Simulation summary

Formula, Space group, Case, Theory, Remark, Result
BiSbTe3, "P2/m, #10", "substitutional Cu on the Sb site, atomically ordered alloy", r2SCAN+rVV10 with HSE06 band edges + a hydrogenic model with r2SCAN's band mass, "an unsure finite-size correction; spin-orbit coupling matters here, and is left out; less sure for a partly filled d or f shell; this method missed its lab check", acceptor level (0/−1) below Ec 0.60 eV; double acceptor level (−1/−2) above Ev 0.00 eV; double acceptor level (−1/−2) below Ec 0.60 eV
H interstitial in amorphous In-Ti-O (In:Ti = 5:1), -, "number of atoms: 155, sample index: 3", HSE06, a learned potential made the glass; not checked against measurements; the RPA puts such levels lower in energy, "thermodynamic transition level (+1/-1) below EC (most favorable site per charge state, only hydride configurations at q = -1) -0.91 eV; energy of the conduction band minimum relative to the (+1/-1) transition level, between each charge state's most favourable site -0.49 eV"
N-for-O substitution in amorphous In-Ga oxide with 1 In to every 5 Ga, -, "on a host O site, original nearest neighbours Ga (1.86 Å), Ga (1.89 Å) and In (2.08 Å)", r2SCAN, "a learned potential made the glass; not checked against measurements, and a related check on crystals missed; a single hole may be bound too weakly; one site in one model; includes a lasting rearrangement of the glass", donor level (+1/0) below Ec 1.83 eV; donor level (+1/0) above Ev 0.30 eV
H interstitial in amorphous In-Ga-Mg-O (In:Ga:Mg = 1:1:1), -, average of all samples, HSE06 (relaxed in HSE06), a learned potential made the glass; not checked against measurements; the RPA puts such levels lower in energy, "thermodynamic transition level (+1/-1) below EC (most favorable site per charge state, only hydride configurations at q = -1) -0.56 eV; energy of the conduction band minimum relative to the (+1/-1) transition level, between each charge state's most favourable site -0.14 eV"